Computed values

- Zn2P2S6 (zinc hexathiohypodiphosphate) (C2/m, monoclinic): r²SCAN+rVV10 ρ 3.24 g/cm³, formation energy with respect to competing phases -2 meV/atom [experiment: density = 3.24 g/cm³ (monoclinic, calculated from X-ray cell)]